crystal & method & remark & reaction energy at infinite separation of the adsorbed species [eV] \\
\hline
bond scission of adsorbed CF$_{2}$ that gives CF* and F* on rhodium (100) & r²SCAN+rVV10//rev-vdW-DF2 & not checked against measurements & -1.04 \\